Calculated properties

crystal & symmetry & case & method & remark & result \\
\hline
monoclinic tantalum niobium carbide Ta2Nb4C3 & No. 12 & ordering with C2/m symmetry, 44% of pairs unlike & DFT (PBEsol) & - & formation energy per atom -0.59 eV/atom \\
CaH2O2 & - & free-standing 2D crystal & LDA+U & - & directional harmonic mean hole mass ⟨1/mh*⟩⁻¹ 1.243 mₑ \\
MoSSe & - & free-standing 2D crystal & DFT-LDA & without LO-TO splitting & highest-frequency Γ mode without LO–TO splitting 433 1/cm \\
tetragonal lanthanum iron aluminum oxide La2FeAlO6 & No. 123 & external pressure of 5 GPa & DFT (r2SCAN) & - & computed energy gap 0.00 eV \\
GeSnS2Se2 & - & sheet, +2.4% uniaxial strain along a shortest lattice vector & DFT-LDA & - & directional harmonic mean hole mass ⟨1/mh*⟩⁻¹ 0.424 mₑ \\
rhombohedral barium zirconium oxide Ba2Zr7O16 & No. 148 & - & DFT (PBEsol) & - & mean atomic volume 13.0 Å³ per atom \\
trigonal carbon dioxide & No. 152 & - & DFT (PBEsol) & - & computed energy gap 6.08 eV \\
Zn5Se3Te2 & Imm2 & +2% uniaxial strain along [001], other dimensions held & DFT (r2SCAN) & - & directional harmonic mean hole mass ⟨1/mh*⟩⁻¹ 0.394 mₑ; E_strained − E_unstrained 2.266 meV/atom; applied uniaxial stress (σ > 0 for tension) 1.568 GPa \\
SrMg2Bi2 & P-3m1 & -2.4% uniaxial strain along [11-20] & DFT (PBEsol) & - & mean ε_trans 0.653 % \\
monoclinic ordered MnGa0.6Al0.4 & No. 12 & treated as non-magnetic & DFT (r2SCAN) & doubtful: it includes the strain energy of another functional's geometry & E − EFM (FM-initialized reference) 1078 meV per Mn atom \\
hexagonal zirconium mononitride & No. 194 & +1.5% axial strain along [11-20] at fixed cross-section & DFT-LDA & - & N(E) within ~0.2 eV of EF 0.256 states/eV per atom; E_strained − E_unstrained 3.910 meV/atom; applied uniaxial stress (σ > 0 for tension) 7.465 GPa \\
trigonal aluminum scandium nitride Al2ScN3 & No. 156 & - & DFT (PBEsol) & - & εs 10.8 \\